Formula  Symmetry  System  Method  Remark  Result
AgAlSeSO8  Cm  -  r2SCAN  -  electron band mass 0.58 m_e
CaRh2  Fd-3m  neutral Rh vacancy, 24-atom cell, Ca-rich  optB88-vdW  doubtful: it includes the strain energy of another functional's geometry  formation energy E_f 0.7 eV
CdZn2SeTe2  C222  -  evGW@r²SCAN  -  calculated largest energy gap near the Fermi level 0.776 eV; calculated E_gap (HOMO-LUMO) 0.776 eV
Sr₄Ti₂MoRuO₁₂  I4/mmm  -  HSE12s  -  incompressibility 191 GPa
HfNbTi2O8  C222  -  r2SCAN  -  near-Fermi-level density of states (DOS, window half-width ≈ 0.4 eV) 0.375 states/eV per atom; spin polarization near E_F 63.98 %; maximum local spin moment 0.309 Bohr magnetons
ZnBr2  -  neutral Br vacancy in a sheet, 36-atom cell  r²SCAN+D3(BJ)-ATM  -  workfunction 3.4 eV
ScIn₂GaN₄  C2/m  silicon substituting for gallium, 1/6 substitution  HSE06  -  calculated largest energy gap near the Fermi level 1.856 eV; calculated E_gap (HOMO-LUMO) 0.000 eV
HgGeSe  Pmn2₁  (110) slab, 16.6 Å thick  LDA  -  ionization energy 4.7 eV
Au₃Ag₂  P4/m  neutral vacant gold site (next to 4 Ag and 8 Au), Au-rich limit, 30-atom supercell  PBEsol  -  formation energy E_f 0.8 eV
Hf3Ru2Ni  P4/mmm  (110) surface, 9.0 Å film  PBEsol  -  E_surf 2.2 J/m^2
MoTaS₄  P6̄m2  arsenic substituting for sulfur (next to 3 Mo), 1/16 substitution  vdW-DF-cx  -  near-Fermi-level density of states (DOS, window half-width ≈ 0.4 eV) 0.505 states/eV per atom
Mg3ZnO4  Cm  Au substituting for Mg (site 1 of 3), 1 in 12  HSE06  doubtful: it includes the strain energy of another functional's geometry  ΔE_sub 7.8 eV
BaHfAs₂  P6₃/mmc  -  rMS-RPBEl  doubtful: it includes the strain energy of another functional's geometry  E_f -1.1 eV per atom
HfNb₃WC₅  R3m  neutral antisite hafnium on the niobium sublattice (site 1 of 3), relative to the pure elements, supercell of 40 atoms  HSE06  doubtful: it includes the strain energy of another functional's geometry  formation energy E_f -1.2 eV
Ag₅Al₇  Pm  gold substituting for silver (site 4 of 5), 1/10 substitution  r2SCAN  -  a-axis lattice constant 5.675 Å; unit-cell edge length b 3.951 Å; unit cell dimension c 9.215 Å; mean dopant-site bond length (CN = 12) 2.866 Å; relative change in volume per atom -0.310 %
ZrNi₂Si₂  I4/mmm  indium substituting for silicon, 1/10 substitution  r²SCAN+SOC  -  near-Fermi-level density of states (DOS, window half-width ≈ 0.4 eV) 0.599 states/eV per atom